DFT results

- SnGeSSe₃ (space group Pm), sheet, 2 layers: DFT (LDA) (remark: doubtful) EA 5.81 eV
- titanium silicide (TiSi) (space group Cmmm), (100) facet, 9.0 Å film: DFT-PBEsol electron work function 3.93 eV
- In₃GaN₂As₂ (space group Pm): DFT-PBE N(E) within ~0.4 eV of EF 0.145 states/eV per atom, mixing enthalpy with respect to Pmn21 In₂NAs and Pmn21 Ga₂NAs 46.08 meV per atom
- GeSi₃ (space group P-6m2), B_Si (site 1 of 3), 1 in 24: DFT (r2SCAN) unit-cell parameter a 3.824 Å, c-axis length 12.71 Å, average bond length at the dopant site (4 nearest neighbors) 2.108 Å, change in cell volume per atom -2.817 %